1. cubic zinc sulphide, substitutional aluminum on the zinc site, charge +1, atom: S with 1 Al at 2.27 Å and 3 Zn at 2.40 Å, 2.3 Å from the defect: HSE06 ΔSCF on r2SCAN geometries (remark: such values missed their lab check, which had only other elements) core-level S 2p binding-energy shift (relative to the perfect crystal) 0.80 eV